Simulation summary

[r²SCAN+D3(BJ)-ATM] AlAgSe2 in P-4m2, no. 115, Va_Se (q = 0), 32-atom cell, from the pure elements: formation energy E_f = 2.60 eV
[PET-OMAD-S (machine-learned potential)] ZnCuPt2 in I4/mmm, no. 139, Pt_Cu (q = 0), 32-atom cell, from the pure elements: formation energy E_f = 0.53 eV
[r²SCAN+rVV10] NiBa3Sb2O9 in P-3m1, no. 164, Ni_Sb (q = 0), 30-atom cell, from the pure elements (remark: doubtful: it includes the strain energy of another functional's geometry): formation energy E_f = 4.87 eV
[PBEsol] Zn3AgPt12 in P4/mmm, no. 123, Ag_Zn (q = 0) (site 1 of 2), 32-atom cell, from the pure elements: formation energy E_f = 1.54 eV
[SevenNet-0 (machine-learned potential)] Rh6ScAs4 in P-6m2, no. 187, Va_Rh (q = 0) (4-fold site), 33-atom cell, from the pure elements: formation energy E_f = 0.63 eV
[r2SCAN] SnAl5Ca2Sr3 in P-6m2, no. 187, Va_Sr (q = 0) (5-fold site), 33-atom cell, from the pure elements: formation energy E_f = 2.41 eV
[HSE06] Pb2HfTiO6 in Cm, neutral O vacancy (site 2 of 4), 30-atom cell, from the pure elements (remark: doubtful: it includes the strain energy of another functional's geometry): formation energy E_f = 5.32 eV
[rev-vdW-DF2] CuIrMg2O6 in R3, no. 146, Va_Cu (q = 0), 40-atom cell, from the pure elements (remark: doubtful: it includes the strain energy of another functional's geometry): formation energy E_f = 2.83 eV
[PET-OMAD-S (machine-learned potential)] Ta5HfC6 in P-3m1, no. 164, Hf_Ta (q = 0) (site 2 of 3), 48-atom cell, from the pure elements: formation energy E_f = -0.91 eV
[r²SCAN+rVV10] La3VAlS7 in P63, neutral S vacancy (site 1 of 3), 24-atom cell, from the pure elements (remark: not the ground state; doubtful: it includes the strain energy of another functional's geometry): formation energy E_f = 4.57 eV
[r2SCAN] In6NPAs4 in Pm, no. 6, As_i (q = 0), 24-atom cell, from the pure elements: formation energy E_f = 1.24 eV
[revTPSS] Al2B4N3P3 in C222, no. 21, Va_N (q = 0) (next to 2 B), 48-atom cell, from the pure elements (remark: doubtful: it includes the strain energy of another functional's geometry): formation energy E_f = 3.59 eV
[HSE06] Au3SrGe in C2/m, no. 12, Sr_i (q = 0), 30-atom cell, from the pure elements (remark: doubtful: it includes the strain energy of another functional's geometry): formation energy E_f = 0.74 eV
[PBEsol] YCs3F6 in P-1, no. 2, Kr_i (q = 0), 30-atom cell, from the pure elements: formation energy E_f = 1.17 eV
[r2SCAN] Al2Zr9Sc in P4/mmm, no. 123, Va_Zr (q = 0) (site 4 of 4), 24-atom cell, from the pure elements: formation energy E_f = 2.31 eV
[r²SCAN+rVV10] Pt2Co4MoTa in Amm2, no. 38, Pt_Ta (q = 0), 32-atom cell, from the pure elements (remark: doubtful: it includes the strain energy of another functional's geometry): formation energy E_f = 1.62 eV
[r²SCAN+rVV10] GaCoZr4 in P4/mcc, no. 124, Va_Co (q = 0), 24-atom cell, from the pure elements: formation energy E_f = 1.86 eV
[r2SCAN] Fe2YGeP in I4mm, no. 107, Fe_P (q = 0), 25-atom cell, from the pure elements (remark: doubtful: the cells may be in different spin or electronic states, so their differences needn't come from the stated change): formation energy E_f = 2.46 eV
[TM] Tl5Te2Br in I4/mcm, neutral Tl-on-Te antisite, 32-atom cell, from the pure elements (remark: doubtful: it includes the strain energy of another functional's geometry): formation energy E_f = 2.28 eV
[r²SCAN+D3(BJ)-ATM] AlIn6As4Sb3 in R3m, no. 160, Va_In (q = 0) (site 1 of 6), 42-atom cell, from the pure elements (remark: doubtful: it includes the strain energy of another functional's geometry): formation energy E_f = 2.55 eV
[BEEF-vdW] Cu2La2Mg in P4/mbm, no. 127, Va_Cu (q = 0), 30-atom cell, from the pure elements (remark: doubtful: it includes the strain energy of another functional's geometry): formation energy E_f = 0.69 eV
[HSE06] Mg4Pd3 in R-3, neutral Mg vacancy (next to 7 Mg and 7 Pd), 28-atom cell, Mg-rich (remark: doubtful: it includes the strain energy of another functional's geometry): formation energy E_f = 0.04 eV
[HSE06] LaPdZnGe2 in I-4m2, neutral Zn-on-Pd antisite, 25-atom cell, from the pure elements (remark: doubtful: it includes the strain energy of another functional's geometry): formation energy E_f = 1.45 eV
[r2SCAN] WMoSe4 in P-6m2, neutral Mo interstitial, 24-atom cell, from the pure elements (remark: doubtful: it includes the strain energy of another functional's geometry): formation energy E_f = 4.16 eV